First-principles data

| Compound | Space group | System | Method | Remark | Result | experimental value |
|---|---|---|---|---|---|---|
| magnesium chromium selenide MgCr2Se4 | #227 | - | r2SCAN | - | largest atomic magnetic moment 2.94 μ_B; net magnetization 0.46 T; energy by which FM order is favored over the best competing order 14 meV per magnetic atom | - |
| indium vanadium selenide In7VSe20 | #1 | (010) face | r2SCAN+rVV10 | - | γ_surf 0.17 J m-2 | - |
| CuGa5Se8 | C2 | - | r2SCAN+rVV10 | - | magnetization M 0.00 μ_B/atom | - |
| γ-Cu3SbS3(021) surface | - | - | r2SCAN | - | valence band maximum below the vacuum level 4.87 eV | - |
| barium zinc oxide Ba2ZnO3 | #15 | - | r2SCAN, without spin-orbit coupling, over all directions | - | effective mass of electrons 0.39 m0 | - |
| Ca3Pt2Ga | Fd-3m | - | r2SCAN | - | largest atomic magnetic moment 0.05 μ_B; net magnetization 0.05 T; magnitude of the spin polarization at the Fermi level 4 % | - |
| gamma-lithium orthothiophosphate(010) surface | - | - | r2SCAN+rVV10 | - | γ_surf 0.36 J m-2 | - |
| barium hafnium rhenium oxide Ba24Hf5ReO36 | #147 | - | r2SCANh | - | calculated bandgap 2.35 eV | - |
| copper indium aluminum sulfide Cu2InAlS4 | #82 | - | a search for surface states (r2SCAN) | may differ on a face or cut of like energy | calculated extent of unoccupied surface states into the band gap 0.00 eV; calculated extent of occupied surface states into the band gap 0.00 eV; calculated total extent of surface states into the band gap 0.00 eV | - |
| CdGaSbTe | #160 | - | a fit to the RPA's screening (on r2SCAN's bands) | - | screening parameter 1.14 Å⁻¹ | - |
| Ti6CN5 | #12 | - | r2SCAN | - | rigidity modulus 205 GPa; E-modulus 497 GPa | - |
| ZnAl2GeN4 | #31 | - | HSE06 | - | calculated bandgap 4.40 eV | - |
| intermetallic Y4Pt3Ga(10-1) surface | #6 | - | r2SCAN | - | γ_surf 1.23 J m-2 | - |
| Tl2GeTeO6 | R3 | - | r2SCAN+rVV10 | - | bulk elastic modulus 42 GPa | - |
| magnesium niobium oxide Mg3Nb6O11 | #164 | - | r2SCAN, without spin-orbit coupling, at 300 K | - | electron DOS mass 2.80 m0; hole density-of-states effective mass 3.23 m0 | - |
| Ba7Bi3O2 | I4/mmm | - | r2SCAN | - | A({001})/A_total from the Wulff construction 29.4 % | - |
| calcium tellurate | #60 | neutral V_O center, O-rich growth conditions | r2SCAN | - | formation enthalpy 2.22 eV | - |
| monticellite (calcium magnesium orthosilicate) | - | - | r2SCAN | - | elongation of the equilibrium crystal shape 1; flatness of the crystal's equilibrium form 1.258; area fraction of the dominant facet family in the Wulff shape 34 %; weighted surface energy of the Wulff shape 1.27 J m-2; E_form (5 nm NP) -3.092 eV/atom; sphericity Ψ of the equilibrium particle shape 0.93 | - |
| TiTeSe | #11 | - | r2SCAN+rVV10 | - | crystal density 5.60 g/cc; energy relative to competing phases 12 meV per atom; atomisation energy per atom 4.44 eV/atom; density of states at the Fermi energy 0.28 per eV per atom | TiTeSe (CdI2 type, P-3m1): density = 5.79 g/cm³ (X-ray diffraction) |
| strontium indium fluoride SrInF5 | #15 | - | r2SCAN+rVV10 | - | bulk elastic modulus 99 GPa | - |
| vanadium manganese phosphide VMnP2 | #164 | - | r2SCAN | - | ΔHf -0.73 eV/atom | - |
| LaCu2Sn2 | P4/nmm | (111) surface | r2SCAN | - | γ_surf 1.00 J m-2 | - |
| yttrium scandium sulfide YSc2S4 | #12 | - | r2SCAN | - | weighted surface energy of the Wulff shape 0.57 J m-2; area fraction of the dominant facet family in the Wulff shape 59 %; flatness of the crystal's equilibrium form 1.151; elongation of the equilibrium crystal shape 1.01; sphericity Ψ of the equilibrium particle shape 0.84; E_form (5 nm NP) -2.163 eV/atom | - |
| magnesium phosphide MgP2 | #33 | (201) face | r2SCAN | - | γ_surf 0.72 J m-2 | - |